{"formula": "Rh (fcc) sigma-3 (112)[11̄0] symmetric tilt grain boundary containing Zr", "case": "energetically preferred site, 0.71 nm² of boundary area per solute atom", "xc": "r²SCAN", "nearest Rh neighbour distance from the Zr solute [angstrom]": 2.62, "Bader charge of the zirconium solute [e]": 1.77, "Zr solute Voronoi volume [Å^3]": 16.0}